Formula & Symmetry & Theory & Remark & Result \\
\hline
Pt$_2$Si & #139 & PET-OMAD-S (machine-learned potential) & doubtful & isotropic shear modulus μ (Hill approximation) 40.39 GPa; modulus of elasticity (Hill average) 114.2 GPa; elastic stiffness coefficient c$_{11}$ 285.3 GPa; elastic stiffness coefficient c$_{12}$ 174.8 GPa; elastic stiffness coefficient c$_{13}$ 204.4 GPa; elastic stiffness coefficient c$_{33}$ 260.1 GPa \\
In$_5$GaAs$_6$ & #6 & MACE-MPA-0+D3(BJ) (machine-learned potential) & - & isotropic shear modulus μ (Hill approximation) 21.30 GPa; modulus of elasticity (Hill average) 56.93 GPa; maximum zone-centre vibrational frequency of the computational cell 238.8 cm⁻¹ \\
monoclinic Zn6SeSTe4 & C2, monoclinic & Stillinger-Weber (force field) & - & isotropic shear modulus μ (Hill approximation) 29.01 GPa; modulus of elasticity (Hill average) 77.00 GPa; maximum zone-centre vibrational frequency of the computational cell 407.4 cm⁻¹; ΔH$_{mix}$ relative to Zn$_3$SeTe$_2$ (C222) and Zn$_3$STe$_2$ (C222) 0.281 meV per atom \\
NaCu$_4$SO$_3$ & #156 & MACE-MPA-0 (machine-learned potential) & - & isotropic shear modulus μ (Hill approximation) 17.23 GPa; modulus of elasticity (Hill average) 47.63 GPa; maximum zone-centre vibrational frequency of the computational cell 599.1 cm⁻¹; Poisson's ratio (Hill) 0.382; longitudinal acoustic velocity (polycrystalline average) 4.168 km/s; v$_t$ (polycrystal) 1.823 km/s \\